crystal & symmetry & case & method & remark & result \\
\hline
WP$_{2}$O$_{7}$ & Pa-3, #205 & - & r²SCAN+U & - & E$_{form}$ -2.30 eV/atom \\
V$_{3}$B$_{2}$ & P4/mbm, #127 & - & r²SCAN & - & √⟨u_c²⟩ of V at 298 K 0.047 Å; root-mean-square displacement of vanadium perpendicular to the c axis at 298 K 0.047 Å; √⟨u_c²⟩ of B at 298 K 0.062 Å; root-mean-square displacement of boron perpendicular to the c axis at 298 K 0.059 Å \\
Ba$_{3}$CoSn$_{2}$O$_{9}$ & P-3m1, #164 & - & r²SCAN+U & - & √⟨u_c²⟩ of O at 298 K 0.086 Å; root-mean-square displacement of oxygen perpendicular to the c axis at 298 K 0.088 Å \\
CaScIrO$_{6}$ & P-31c, #163 & T/K = 600 & r²SCAN & - & ω at 50% κ$_{ph}$ accumulation 56 cm^-1; ω at 90% κ$_{ph}$ accumulation 173 cm^-1 \\
zinc-blende ZnSe & F-43m & - & r²SCAN + spin-orbit coupling & - & intrinsic charge-carrier density (n$_{i}$, 900 K) 4.4e+14 cm^-3 \\
C$_{10}$H$_{14}$CdN$_{4}$O$_{4}$ & P-1, #2 & holes & r²SCAN + spin-orbit coupling & - & absolute Seebeck coefficient S(T = 600 K) at doping level N = 1e+18 cm⁻³ 739 uV/K; absolute Seebeck coefficient S(T = 600 K) at doping level N = 1e+19 cm⁻³ 540 uV/K; absolute Seebeck coefficient S(T = 600 K) at doping level N = 1e+20 cm⁻³ 341 uV/K; absolute Seebeck coefficient S(T = 600 K) at doping level N = 1e+21 cm⁻³ 132 uV/K \\
CaAl2Si2-type BaCd$_{2}$As$_{2}$ & P-3m1, #164 & - & r²SCAN + spin-orbit coupling & The undoped crystal's own electrons and holes change the coefficient by 10 μV/K or more up to 10¹⁹ per cm³ at 900 K, and the second set's often at heavier doping and lower temperature too. Those values hang on the gap, and on giving electrons and holes the same relaxation time. r2SCAN usually makes a gap too narrow. HSE06 gives these bands a gap of 0.88 eV & intrinsic thermopower at 600 K with a scattering rate proportional to the density of states -388 uV/K; intrinsic thermopower at 900 K with a scattering rate proportional to the density of states -334 uV/K \\
Ba7Sn(BO3)6 & R-3 & - & r²SCAN & - & percent a-axis strain at 1% volumetric strain 0.45; Δc/c (%) per 1% ΔV/V 0.11 \\
MgCoO$_{2}$ & P2$_{1}$/m, #11 & T/K = 300 & r²SCAN+U & - & κ$_{lat}$ (a axis) 13 W m-1 K-1; b-axis lattice thermal conductivity 18 W m-1 K-1; κ$_{L}$,c 13 W m-1 K-1 \\
MgHfO$_{3}$ & R3c, #161 & - & r²SCAN & - & percent a-axis strain at 1% volumetric strain 0.30; Δc/c (%) per 1% ΔV/V 0.40 \\
MnSc$_{2}$Se$_{4}$ & C2/m, #12 & T/K = 300 & r²SCAN & - & third- to second-order force ratio F$_{3}$/F$_{2}$ in percent at classical thermal displacements 19; four-phonon percentage of the total scattering rate of heat-carrying phonons 8; percentage contribution of tunneling to thermal conductivity 6 \\
ordered In$_{0.75}$Ga$_{0.25}$N & Cm, #8 & T/K = 600 & r²SCAN & - & Λ$_{median}$ of heat-carrying phonons 93 nm; thermal-conductivity-weighted median phonon group velocity 2.7 km s⁻¹; median phonon lifetime (heat-carrying modes) 32 ps \\
SnSe & P2$_{1}$/m, #11 & - & r²SCAN+rVV10 and r²SCAN & - & electron Fröhlich coupling constant 0.535; electron-polaron binding energy E$_{b}$ 11 meV; polaron effective mass m*$_{p}$ (electron) 0.22 m_0; hole Fröhlich parameter α$_{h}$ 0.357; E$_{b}$ (hole polaron) 7.4 meV; hole polaron effective mass 0.14 m_0 \\
Ba$_{2}$VN$_{3}$ & Cmce, #64 & - & r²SCAN & - & electron Fröhlich coupling constant 1.92; electron-polaron binding energy E$_{b}$ 85 meV; polaron effective mass m*$_{p}$ (electron) 1.1 m_0; hole Fröhlich parameter α$_{h}$ 2.64; E$_{b}$ (hole polaron) 118 meV; hole polaron effective mass 2.8 m_0 \\
Rb$_{2}$PdC$_{2}$ & P-3m1, #164 & electrons & HSE06 + spin-orbit coupling & - & (S²σ/τ)_max at T = 300 K 10 ×10¹⁰ W/(m K² s); (S²σ/τ)_max at T = 600 K 27 ×10¹⁰ W/(m K² s); (S²σ/τ)_max at T = 900 K 42 ×10¹⁰ W/(m K² s) \\
LiUNbO6 & P21/c & at 300 K & r²SCAN & - & median group velocity v$_{g}$ of the heat carriers in the direction of maximum thermal conductivity 2.3 km s⁻¹; median τ of heat-carrying phonons along the κ$_{max}$ direction 7.5 ps \\